[harmonic transition-state theory on RPBE//rev-vdW-DF2] reaction Ru(CH2CHCHCH2)(PhEt)* → Ru(CH2CHCHCH)(PhEt)* + H* on Ru(0001), PhEt: ethylbenzene (remark: a bond is so stretched that an adsorbate may be little more than its pieces): decadic logarithm of the forward rate coefficient in s⁻¹ at 200 °C = 7.5, decadic logarithm of the forward rate coefficient in s⁻¹ at 300 °C = 8.4, decadic logarithm of the forward rate coefficient in s⁻¹ at 400 °C = 9.1
[harmonic transition-state theory on optB88-vdW//rev-vdW-DF2] dissociation of adsorbed HCOOH into adsorbed CHOH and O on CH2CHCH2-precovered Rh(211) (2.8 CH2CHCH2 per nm²), simulation cell of 1.07 nm² in the surface plane (remark: the same calculation in rev-vdW-DF2 missed its lab check on clean surfaces' barriers; the barrier may be too high, as the path starts above the reactants' lowest state; the layer rearranges into a higher form than its reference, and a lower one may exist): decadic logarithm of the forward rate coefficient in s⁻¹ at 200 °C = -0.1, decadic logarithm of the forward rate coefficient in s⁻¹ at 300 °C = 2.0, decadic logarithm of the forward rate coefficient in s⁻¹ at 400 °C = 3.5, log10(sr) at 300 °C, with sr the reactive sticking coefficient without blocking by the layer = -8.9
[harmonic transition-state theory on r2SCAN+rVV10//rev-vdW-DF2] dissociation of adsorbed IrCl3 into adsorbed IrCl2 and Cl on C2H5-precovered Ir(111) (4.8 C2H5 per nm²), simulation cell of 1.03 nm² in the surface plane (remark: the same calculation in rev-vdW-DF2 missed its lab check on clean surfaces' barriers; the layer rearranges into a higher form than its reference, and a lower one may exist; may be too fast, as any rise to the separated fragments isn't counted): decadic logarithm of the forward rate coefficient in s⁻¹ at 200 °C = 8.3, decadic logarithm of the forward rate coefficient in s⁻¹ at 300 °C = 9.1, decadic logarithm of the forward rate coefficient in s⁻¹ at 400 °C = 9.7, log10(sr) at 300 °C, with sr the reactive sticking coefficient without blocking by the layer = 0.0
[harmonic transition-state theory on RPBE//rev-vdW-DF2] reaction Ni(tmeda)Cl2* + SiCl3* → Ni(tmeda)Cl* + SiCl4* on Ni/Si-terminated NiSi(010) (axes b < a < c), tmeda: tetramethylethylenediamine (remark: may include a sideways shift of the top layer, which this method favours): log10 of the forward rate constant in site⁻¹ s⁻¹ at 200 °C and unit coverages = -5.9, log10 of the forward rate constant in site⁻¹ s⁻¹ at 300 °C and unit coverages = -2.6, log10 of the forward rate constant in site⁻¹ s⁻¹ at 400 °C and unit coverages = -0.4, log10(k_rev/s⁻¹) at 300 °C, per site at unit coverages = -2.0
[harmonic transition-state theory on optB88-vdW//rev-vdW-DF2] elementary step Hf(NH3)F2* → Hf(NH2)F2* + H* at the Hf/N-terminated (100) surface of HfN (remark: the same calculation in rev-vdW-DF2 missed its lab check on barriers; the barrier may be too low, as DFT didn't follow the whole path): decadic logarithm of the forward rate coefficient in s⁻¹ at 200 °C = 7.4, decadic logarithm of the forward rate coefficient in s⁻¹ at 300 °C = 8.1, decadic logarithm of the forward rate coefficient in s⁻¹ at 400 °C = 8.7, log10(k_rev/s⁻¹) at 300 °C, per site at unit coverages = -2.1
[harmonic transition-state theory on r2SCAN+rVV10//rev-vdW-DF2] reaction MoCp(CO)2(NO)* + O* → MoCp(CO)(NO)* + CO2* on Mo(321) precovered with 10.8 O per nm², simulation cell of 1.67 nm² in the surface plane (remark: the same calculation in rev-vdW-DF2 missed its lab check on clean surfaces' barriers; the barrier may be too high, as the path starts above the reactants' lowest state; the layer rearranges into a higher form than its reference, and a lower one may exist; may be too fast, as any rise to the separated fragments isn't counted): log10 of the forward rate constant in site⁻¹ s⁻¹ at 200 °C and unit coverages = -19.3, log10 of the forward rate constant in site⁻¹ s⁻¹ at 300 °C and unit coverages = -13.7, log10 of the forward rate constant in site⁻¹ s⁻¹ at 400 °C and unit coverages = -9.7